DFT results

Crystal	Functional	Remark	Result
nickel monoaluminide (110) [Pm-3m]/BaZrN<sub>2</sub> (001) [P4/nmm] interface	r2SCAN+rVV10	-	smallest cross-interface atomic separation 1.91 Å; interfacial dipole 3.31 eV
SrGd<sub>2</sub>O<sub>4</sub> (100) [Pnma]/silicon (111) [Fd-3m], coincidence cell 2	r2SCAN+rVV10 with HSE06 band edges	4f levels left out	valence-band edge of SrGd<sub>2</sub>O<sub>4</sub> above that of Si -2.16 eV; conduction-band edge of SrGd<sub>2</sub>O<sub>4</sub> above that of Si 1.81 eV
Imm2 Cu2SnTe3(010) on P42/mnm CrO2(100)	r2SCAN+rVV10	-	work of separation W<sub>sep</sub> 0.722 J/m^2; smallest cross-interface atomic separation 1.92 Å; Φ(Cu<sub>2</sub>SnTe<sub>3</sub>) − Φ(CrO<sub>2</sub>) -1.87 eV
scandium oxide (100) [Ia-3]/silver hexafluorotantalate (001) [P4<sub>2</sub>/mcm]	r2SCAN+rVV10 with HSE06 band edges	-	valence-band edge of Sc<sub>2</sub>O<sub>3</sub> above that of AgTaF<sub>6</sub> 0.666 eV; conduction-band edge of Sc<sub>2</sub>O<sub>3</sub> above that of AgTaF<sub>6</sub> 1.15 eV